{"formula": "Ga2SeS", "sg": "R3m", "case": "sheet, 2 layers", "xc": "r2SCAN+D3(BJ)", "remark": "doubtful", "E_vac − E_CBM [eV]": 3.95}
{"formula": "Pd", "xc": "AM05", "mean density of states in a window of roughly ±0.4 eV centred on EF [states/eV per atom]": 1.802}
{"formula": "(100)-oriented ordered Mg0.5Zn0.5Se surface", "sg": "Pmn21", "case": "4.1 Å thin film", "xc": "DFT-HSE06", "E_vac − E_CBM [eV]": 3.01}
{"formula": "ZrMn6AlIn4Sn", "sg": "P-6m2", "xc": "PET-OMat-S (machine-learned potential)", "elastic Debye temperature θD [K]": 321.1}
{"formula": "TiTaO4", "case": "slab model of the (010) surface, ~11 Å thick, indexed on the ordered crystal's axes", "xc": "DFT-r2SCAN", "net spin moment [μ_B/atom]": 0.17}
{"formula": "MgHfZn", "case": "slab model of the (100) surface, roughly 8 Å in thickness, outermost Mg sites occupied by Cd", "xc": "HSE12s", "remark": "doubtful: this k-mesh is coarse for a metal", "work function φ [eV]": 3.64}
{"formula": "NaAuS2O8", "sg": "P21/c", "case": "neutral sulfur self-interstitial (S_{i}), relative to the pure elements, supercell of 48 atoms", "xc": "WC", "remark": "doubtful: it includes the strain energy of another functional's geometry", "formation energy [eV]": 1.36}
{"formula": "Nb2Co7", "case": "slab model of the (001) surface, roughly 12 Å in thickness, outermost Co sites occupied by Ni", "xc": "WC", "work function φ [eV]": 4.62}
{"formula": "Sr3AlO", "sg": "Pm-3m", "xc": "AM05", "computed E_gap [eV]": 0.00}
{"formula": "(001)-oriented MoAl2 surface", "sg": "Cmcm", "case": "9.2 Å thin film", "xc": "DFT-HSE06", "mean density of states in a window of roughly ±0.2 eV centred on EF [states/eV per atom]": 0.507}
{"formula": "TiSiGe", "sg": "Fdd2", "case": "neutral germanium vacancy (VGe), 36-atom host supercell", "xc": "DFT-PBEsol", "mean density of states in a window of roughly ±0.4 eV centred on EF [states/eV per atom]": 0.465}
{"formula": "ScInAlN3", "sg": "C2/c", "xc": "DFT (LDA)", "remark": "doubtful", "hole effective mass (harmonic mean over directions) [m_e]": 0.595}